DFT results

Si-I, Pt_Si-Sb_Si pair, spin state with total moment 0 μB for defect charge +1 and 1 μB for defect charge 0 by r²SCAN (remark: the carrier changes its orbital on the way; such barriers missed their lab check, and real ones can be far lower) → Marcus capture barrier (electron capture at charge +1) 0.21 eV, Marcus capture barrier (hole capture at charge 0) 0.19 eV
α-quartz SiO2 (space group P3221), Mg on Si's site next to a vacancy of O, net spin 0 μB at charge 0 and 1 μB at charge -1, in a metastable form at charge -1 by HSE (remark: other motions may carry the capture; one vibration describes it poorly; from an extrapolated curve; such barriers missed their lab check, and real ones can be far lower) → Marcus capture barrier (hole capture at charge -1) 0.39 eV